Computed values

Within DFT (r2SCAN), orthorhombic V2TiMoS8 (Pmm2) is found to have a net magnetic moment of 0.14 μB/atom.
Within PBEsol+SOC, tetragonal Ni8Mg (I4/mmm) is found to have a net magnetic moment of 0.40 μB/atom.
trigonal FeCoGa (P3m1) (with the lattice vectors of FeCoAl) was studied in DFT (LDA), where its net magnetic moment equals 0.77 μB/atom.
Within WC, Mn2CoMg (F-43m) (on the lattice of Mn2CoAl) (remark: doubtful) is found to have a net magnetic moment of 0.27 μB/atom.